Calculations on rhombohedral AuLaSeTe (R-3m) with SevenNet-l3i5 (machine-learned potential) yield a lowest ω<sub>opt</sub>(Γ) (< 0 if imaginary) of 25.38 cm⁻¹.
Calculations on orthorhombic Ag<sub>2</sub>BaSiSe<sub>4</sub> (I222) with SCAN (remark: doubtful: it includes the strain energy of another functional's geometry) yield a formation energy per atom of -0.89 eV per atom.
Calculations on ZnCdSe2 (P4/mmm) with PET-OMat-S (machine-learned potential) yield a formation energy per atom of -0.40 eV per atom.
With DD-r²SCANH, we obtain for monoclinic TaRbSCl<sub>4</sub> (C2) a calculated lowest direct bandgap of 4.920 eV.
Calculations on rhombohedral Cd<sub>3</sub>MgS<sub>2</sub>Se<sub>2</sub> (R3m) (+2% biaxial strain in the (0001) plane, other dimensions held) with HSE06 yield a calculated energy gap of 1.00 eV.
Calculations on Bi2Te3-type In<sub>2</sub>Te<sub>3</sub> (+2.4% uniaxial strain along [0001]) with r²SCAN-L yield a density of states within about 0.2 eV of the Fermi energy of 0.297 states/eV per atom.
With CHGNet 0.3.0 (machine-learned potential), we obtain for orthorhombic Zn<sub>2</sub>Ba<sub>3</sub>O<sub>5</sub> (Immm) (remark: without LO-TO splitting) a highest optical phonon frequency at Γ of 418 cm⁻¹.
Calculations on hexagonal CuAgRb<sub>2</sub>Te<sub>2</sub> (P-6m2) with PET-MAD-S 1.6+D3(BJ) (machine-learned potential) yield a Voigt–Reuss–Hill shear modulus of 17.93 GPa, a VRH-averaged elastic modulus E of 44.69 GPa, a single-crystal elastic constant C11 of 72.34 GPa, a single-crystal elastic constant C12 of 30.26 GPa, a single-crystal elastic constant C13 of 13.35 GPa and a single-crystal elastic constant C33 of 33.11 GPa.